DFT results

Formula; Symmetry; Case; Theory; Computed highest occupied to lowest unoccupied eigenvalue gap [eV]
GaAlAsSb; R3m; substitutional Pb on the Ga site (Pb_Ga) (next to 4 As), site fraction 1/8; r2SCAN-L; 0.000